With DFT (r2SCAN), we obtain for Cu12Zn3Ge (copper zinc germanide) in P4/mmm, No. 123 an electrons per atom (filled shells, Cu 3d) of 9.8, a band centre from the Fermi level (filled shells, Cu 3d) of -3.29 eV, an electrons per atom (filled shells, Zn 3d) of 10, a band centre from the Fermi level (filled shells, Zn 3d) of -7.74 eV, an electrons per atom (filled shells, Ge 4s) of 1.6 and a band centre from the Fermi level (filled shells, Ge 4s) of -9.12 eV.
With DFT (r2SCAN), we obtain for NiRu3Ir12 intermetallic in P4/mmm, No. 123 a sizes of spin moments (with spin-orbit coupling, Ni) of 0.56 μB.